Simulation summary

Calculations on the (100) surface of SrLa4Se5 [I4/mmm, #139] (t_film = 8.5 Å) with GGA-PBEsol yield a vacuum work function of 2.45 eV.